| crystal | symmetry | theory | energy relative to the Pna21 order [meV/atom] |
|---|---|---|---|
| CsAlSiO4 | C2 | PBEsol | 15.15 |
| Ge1 N2 Zn1 | No. 31 | PET-OMat-S (machine-learned potential) | 136.3 |
| N2 Sn1 Zn1 | No. 26 | SevenNet-l3i5 (machine-learned potential) | 1.457 |